Simulation summary

LiTaIrGa in F-43m by MVS => computed minimum direct band gap 1.825 eV
cubic InPO₄ in F4̄3m, no. 216 by r2SCAN => computed bandgap energy 3.94 eV; vs lab value: InPO4 (orthorhombic, Cmcm): band gap = 4.5 eV
orthorhombic Cu₂SnSSe₂ in Cmc2₁, no. 36 by vdW-DF-cx (remark: doubtful: it includes the strain energy of another functional's geometry) => formation energy -0.28 eV per atom
tetragonal GdCuMnGe₂ in I4̄m2, no. 119 by PBEsol+SOC => net spin moment 2.02 Bohr magnetons per atom
TaNbCr4 in F-43m by HSE06 => isotropic Poisson ratio (VRH) 0.418, speed of sound (longitudinal, polycrystalline) 5.787 km/s, polycrystalline transverse sound velocity 2.172 km/s, Debye temperature from elastic wave velocities 308.3 K
hexagonal ordered AgIn₀.₅Ga₀.₅O₂ in P6̄m2, no. 187 by HSE06 => computed bandgap energy 1.74 eV
tetragonal MgAlIn₂ in I4̄m2, no. 119 by MACE-MPA-0 (machine-learned potential) => V/N 22.9 Å3/atom
tetragonal Zn₅Cu₃ in P4/mmm, no. 123 by PBEsol => c33 126.8 GPa, c44 82.84 GPa, isotropic Poisson ratio (VRH) 0.373, speed of sound (longitudinal, polycrystalline) 4.479 km/s, polycrystalline transverse sound velocity 2.018 km/s, Debye temperature from elastic wave velocities 290.6 K
Ti2Cr in Cmcm, +1.2% uniaxial strain along [010] by r2SCAN => a 3.059 Å, lattice parameter b 12.98 Å, c lattice constant 4.571 Å, ρ 5.407 g/cc, average nearest-neighbor distance ⟨d_NN⟩ 2.468 Å, shortest Ti nearest-neighbour distance 2.464 Å
orthorhombic Ca₂Al₂O₅ in Ima2, no. 46 by r2SCAN => V/N 11.3 Å3/atom
trigonal Ta₂Mo₄C₃N₃ in P3m1, no. 156 by r2SCAN+SOC => computed bandgap energy 0.00 eV
orthorhombic TiAl₅ in Amm2, no. 38 by PBEsol => electron-phonon coupling parameter 0.398, mean free path l_e of conduction electrons at 300 K 7.599 nm
monoclinic Cs₂HfCl₄Br₂ in C2/m, no. 12 by r2SCAN (remark: without LO-TO splitting) => top zone-centre optical mode 307 cm^-1
Ti3Sn in Pm-3m, +1.6% biaxial strain in the (001) plane by PBEsol => V/N 17.4 Å3/atom
CuAu-ordered Ga₀.₅Al₀.₅N, applied [100]–[001] shear of +3.38% by PBEsol on HSE06 bands with spin–orbit coupling => mean mobility of electrons over crystal directions at 300 K 1094 cm2/V·s, μ_p at 300 K (isotropic average) 65.13 cm2/V·s; vs lab value: Ga0.5Al0.5N (alloy, P63mc): electron mobility = 74 cm²/(V s) (film, 4.4e+18 carriers per cm³, n-type, Si-In co-doped); Ga0.5Al0.5N (alloy, wurtzite, P63mc): hole mobility = 2.7 cm²/(V s) (film, 2.2e+17 carriers per cm³, p-type, Mg-doped, on AlN/sapphire template)
rhombohedral CaBi₂SnO₆ in R3, no. 146 by HLE16 => mean electronic dielectric constant ε_∞ 4.583, direction-averaged n(0) 2.141, n_e − n_o -0.069
orthorhombic Cu₂ZnGeS₂Se₂ in Fmm2, no. 42 by PBEsol => min. optical phonon freq. at Γ (imag. as negative) 66.02 cm^-1, directionally averaged lattice thermal conductivity κ_L at 300 K 7.509 W/m·K, directionally averaged lattice thermal conductivity at 300 K without isotope scattering 7.624 W/m·K
cubic Y₂PtAg in Fm3̄m, no. 225 by WC => compression modulus 99 GPa
BiSeBr in R3m by PET-OMat-S+D3(BJ) (machine-learned potential) => formation energy -0.68 eV per atom
scheelite CaWO₄, at 3 GPa by WC => computed minimum direct band gap 4.245 eV
monoclinic ordered Ba₀.₁₂₅Sr₀.₈₇₅Ge₂ in Pm, no. 6 by PET-OMat-S (machine-learned potential) => G_H 16.44 GPa, aggregate Young's modulus Y (VRH) 41.85 GPa, isotropic Poisson ratio (VRH) 0.272, speed of sound (longitudinal, polycrystalline) 3.330 km/s, polycrystalline transverse sound velocity 1.862 km/s, Debye temperature from elastic wave velocities 203.5 K
KYO2 in P63/mmc by optPBE-vdW => V/N 16.4 Å3/atom
rhombohedral Zn₂TiSnO₆ in R3, no. 146 by HSE06 => V/N 10.9 Å3/atom
monoclinic VPt₂Se₄Te₂ in C2/m, no. 12 by r2SCAN+rVV10 => electronic DOS in a window of about ±0.2 eV centered on the Fermi energy 0.311 states/eV per atom, spin polarization ratio near the Fermi energy 33.26 %, largest local magnetic moment (spin contribution) 1.772 μB